At the GGA-PBEsol level, monoclinic Pt2Fe2V (C2/m) (remark: doubtful) shows a lattice constant a of 8.328 Å, a lattice constant b of 3.729 Å, a lattice constant c of 5.935 Å, a density of 13.96 g/cm³, a mean distance to the nearest neighbour of 2.611 Å and a β of the conventional cell of 134.5 °. At the r²SCAN+SOC level, orthorhombic IrV11 (001) (Immm) (t_film = 18.7 Å) shows a density of states within about 0.2 eV of the Fermi level of 1.161 states/eV per atom. According to HSE, a neutral Ir-on-Nb antisite (12-fold site) in Nb4Ru5Ir (P-1) (30-atom cell, from the pure elements) (remark: doubtful: it includes the strain energy of another functional's geometry) has a formation energy of 1.14 eV. At the r²SCAN level, hexagonal ordered HfSb0.25As0.5P0.25 (11-20) (P-6m2) (t_film = 9.4 Å) shows a mean distance to the nearest neighbour of 2.614 Å, a distance between the film's outermost nuclei of 8.393 Å and a shortest distance between two atoms of 2.520 Å.